Simulation summary

Compound & Space group & Method & Rigidity modulus [GPa] & E-modulus [GPa] & Poisson ratio (ν) & Mass density [g cm⁻³] & Inverse volume compressibility [GPa] & Universal anisotropic index \\
\hline
Sb$_{8}$S$_{3}$ & R-3m, #166 & r2SCAN+rVV10 & 23.6 & 58.8 & 0.24 & 5.80 & 31.2 & 3.1 \\
Y$_{4}$Sb$_{3}$S & Cmmm, #65 & r2SCAN+rVV10 & 45.3 & 112 & 0.24 & 5.70 & 71.1 & 0.90 \\
Y$_{2}$Pd$_{2}$Si$_{3}$ & Cmcm, #63 & DFT (r2SCAN) & 76.4 & 190 & 0.25 & 6.25 & 125 & 0.05 \\
La3Pd3Ga8 & Immm & DFT (r2SCAN) & 44.5 & 115 & 0.29 & 7.83 & 90.1 & 0.40 \\
Cu$_{2}$GeTe$_{2}$Se & Imm2, #44 & r2SCAN+rVV10 & 25.4 & 67.0 & 0.32 & 6.00 & 61.6 & 0.97 \\
BaSrCu2O4 & Amm2 & DFT (r2SCAN) & 38.7 & 102 & 0.32 & 5.60 & 86.4 & 1.8 \\
Pr$_{3}$WO$_{6}$(BO$_{3}$) & P6$_{3}$, #173 & DFT (r2SCAN) & 58.2 & 152 & 0.30 & 6.80 & 130 & 0.02 \\
LaFeZr$_{2}$N$_{4}$ & Cmcm, #63 & DFT (r2SCAN) & 107 & 273 & 0.27 & 6.97 & 197 & 0.07 \\
Sn2Se3S & Pmn21 & r2SCAN+rVV10 & 20.9 & 51.7 & 0.24 & 5.49 & 24.4 & 3.9 \\
Ca$_{3}$Au$_{4}$In$_{2}$Ga$_{2}$ & P-3m1, #164 & DFT (r2SCAN) & 23.2 & 62.0 & 0.33 & 8.46 & 59.3 & 0.48 \\
RhPtGe$_{2}$ & Pmn2$_{1}$, #31 & DFT (r2SCAN) & 81.2 & 211 & 0.30 & 11.7 & 170 & 0.18 \\
Ca$_{3}$BN$_{3}$ & P4/mmm, #123 & DFT (r2SCAN) & 30.5 & 82.1 & 0.34 & 2.82 & 87.6 & 5.5 \\
Ca$_{2}$NiAl$_{4}$Si$_{2}$ & I4/mmm, #139 & DFT (r2SCAN) & 54.2 & 131 & 0.21 & 3.00 & 75.6 & 0.05 \\
Y$_{8}$Cu$_{2}$S & C2/m, #12 & DFT (r2SCAN) & 25.2 & 64.9 & 0.29 & 4.78 & 50.7 & 0.57 \\
apatite-type Ba$_{5}$Mn$_{3}$O$_{12}$F & - & r2SCAN+U & 26.9 & 71.2 & 0.32 & 4.81 & 65.9 & 0.05 \\
Ba2Al3Si2 & C2/m & DFT (r2SCAN) & 30.2 & 74.6 & 0.24 & 3.66 & 46.0 & 1.0 \\